Calculated properties

Formula, Symmetry, Case, Theory, Remark, Result, experiment
tetragonal Al3CoAg2Mo2, P4mm, -, HISS, -, magnetic moment 0.52 μB/atom, -
orthorhombic Pd3Fe, Pmmn, up-down-up-down spin configuration, WC, -, calculated band gap 0.00 eV, "Pd3Fe (Pm-3m): band gap = 0 eV (a metal, no gap)"
orthorhombic NbZr2ScC4, Imma, -, PET-OMAD-S (machine-learned potential), -, shear modulus (Hill average) 151.1 GPa; Young's modulus (Hill average) 367.1 GPa; highest zone-centre vibration of the computed cell 698.4 cm⁻¹; energy relative to the P2/m order 17.26 meV/atom; Poisson's ratio (Hill average) 0.215; longitudinal speed of sound in a polycrystal 8.103 km/s, -
trigonal CoRu7Ta2, P3m1, -, r2SCAN, -, density 13.23 g/cm³; mean distance to the nearest neighbour 2.631 Å; lattice constant a 2.743 Å; lattice constant c 21.73 Å; mean distance from the Ta site to its 12 nearest neighbours 2.774 Å, -
cubic TiMg6O8, Fm-3m, -1% [001] uniaxial strain, r2SCAN, without LO-TO splitting, highest zone-center phonon 673 cm-1, -
rhombohedral Y2TeS, R-3m, -, PBEsol+SOC, -, density of states within about 0.2 eV of the Fermi level 0.364 states/eV per atom, -
MgHfBi, P4/nmm, -, PBEsol, -, bulk modulus 70 GPa, -
tetragonal FePd2Co2, I4mm, -, PET-OMat-S (machine-learned potential), -, elastic constant C44 87.45 GPa; Poisson's ratio (Hill average) 0.344; longitudinal speed of sound in a polycrystal 4.998 km/s; transverse speed of sound in a polycrystal 2.438 km/s; elastic Debye temperature 347.1 K, -
LiSb3O8, P21/c, -, r2SCAN, -, volume 11.1 Å³/atom, -
cubic BaTiO3, Pm-3m, "-2.4% biaxial strain in the (001) plane, other dimensions held", LDA, doubtful, hole mass (harmonic mean over directions) 1.103 m_e, -
hexagonal IrMoSi, P-62m, -, MACE-MPA-0 (machine-learned potential), -, elastic constant C44 134.6 GPa; Poisson's ratio (Hill average) 0.347; longitudinal speed of sound in a polycrystal 5.761 km/s; transverse speed of sound in a polycrystal 2.788 km/s; elastic Debye temperature 386.9 K, -
CrMn2Cl6, C2/m, -, PBEsol+SOC, -, "largest spin moment on one atom 4.437 μB; largest orbital moment on one atom, in size 0.012 μB", -